First-principles data

4H-SiC with SiO₂ films on its polar faces, O atom (bonded to 1 Si at 1.53 Å; 0.0 Å from the defect's centre; 3.4 Å into the amorphous SiO2 from the interface at the Si face (0001) of 4H-SiC) at an O dangling bond (backed by one Si) (charge -1; 3.4 Å into the amorphous SiO2 from the interface at the Si face (0001) of 4H-SiC) in a stack | r2SCAN ΔSCF on HSE06 geometries (remark: atoms' shifts narrowly missed their lab check; one small model of the interface) | O 1s core-electron binding energy shift (ΔCEBE), zeroed at the interior average of the amorphous SiO₂ film without the defect: -5.20 eV
In-Ga-Zn oxide (amorphous, 2:1:2 metal atomic ratio), O atom (neighbours Ga at 1.90 Å (which has 4 O), Zn at 1.97 Å (4 O), Zn at 2.00 Å (4 O), Zn at 2.13 Å (5 O)), undefected host, quenched structure no. 3 | LAK ΔSCF on r2SCAN geometries (remark: not checked against measurements; a learned potential made the glass) | O 1s core-level binding energy shift relative to the O average in the defect-free film: 0.51 eV